With LDA, we obtain for the Hf_Sc defect in NaScP2S6 (#43) (1-in-4 replacement) a total magnetic moment per cell of 0.970 μ_B and a maximum spin magnetic moment on a single atom of 0.403 μ_B.
With HSE06, we obtain for a (11-20)-oriented surface of Hf4CN3 (#164) (7.9 Å thin film) (remark: doubtful: it includes the strain energy of another functional's geometry) a surface energy of 2.94 J/m^2.
With PET-MAD-S 1.6 (machine-learned potential), we obtain for the (110) surface of TaIrGe (F-43m) (10.5 Å film) a surface energy of 2.39 J/m^2.
Calculations on the Mn_Hg defect in stannite-type Cu2HgSnTe4 (1-in-4 replacement) with r2SCAN yield a lattice parameter a of 6.269 angstrom, a cell parameter along the c axis of 12.27 angstrom, a mean dopant–neighbour distance over the 4 closest atoms of 2.745 angstrom and a relative change in volume per atom of -0.957 %.
With PET-OMAD-S (machine-learned potential), we obtain for neutral vanadium on the Ru site (14-fold site) in V2MoRu3 (#123) (24-atom supercell, referenced to the pure elements) a formation energy of -0.35 eV.
With r²SCAN+rVV10, we obtain for trinickel aluminide (#59) a density of states within about 0.2 eV of the Fermi energy of 1.203 states/eV per atom.
Calculations on a (1 1 0)-oriented surface of Cs2LuAgF6 (#225) (12.9 Å thin film) with r2SCAN yield a CBM depth below vacuum of 2.99 eV.
Calculations on the neutral V_Nb defect (site 4 of 4) in Ta2Nb4As3P3 (#8) (36 atoms/cell) with r2SCAN yield a density of states within about 0.4 eV of the Fermi energy of 0.365 states/eV per atom.
With r²SCAN+D3(BJ), we obtain for the Li_Nb defect in fergusonite yttrium niobate (#15) (1-in-8 replacement) a total magnetic moment per cell of 4 μ_B and a maximum spin magnetic moment on a single atom of 0.780 μ_B.
Calculations on V2MoMn (#225) with PBEsol yield a density of states within about 0.4 eV of the Fermi energy of 0.634 states/eV per atom.
Calculations on an atomically thin sheet of ScSe2 (#2) (3 ML) with HSE06+D3 (remark: doubtful) yield a me* of 0.80 m0.
Calculations on Mg2La3Pt2AuIn (#38) with MACE-MPA-0 (machine-learned potential) yield a formation energy per atom of -0.88 eV atom⁻¹.
With PBEsol, we obtain for the neutral V_Ba defect (10-fold site) in Ba2ZnS3 (#62) (48 atoms/cell) (remark: doubtful: the moment doesn't fit the electron count, so bands are partly filled on this k-mesh) a total magnetic moment per cell of 1.136 μ_B and a maximum spin magnetic moment on a single atom of 0.086 μ_B.
Calculations on a (0 1 0)-oriented surface of ordered AlAs0.5Sb0.5 (#166) (3.8 Å thin film) with optB88-vdW (remark: doubtful: it includes the strain energy of another functional's geometry) yield a surface energy of 0.42 J/m^2.
With HSE06, we obtain for the Ga_Ir defect in post-perovskite calcium iridate (1-in-6 replacement) a density of states within about 0.4 eV of the Fermi energy of 0.208 states/eV per atom.
With PBEsol, we obtain for the In_Ge defect (9-fold site) in CuCo2Ge2 (#13) (1-in-12 replacement) (remark: doubtful: it relaxed to a cell whose proportions differ from the given one's by over 8%) a density of states within about 0.4 eV of the Fermi energy of 0.617 states/eV per atom, a near-EF spin polarization of -4.73 %, a total magnetic moment per cell of 2.376 μ_B and a maximum spin magnetic moment on a single atom of 0.327 μ_B.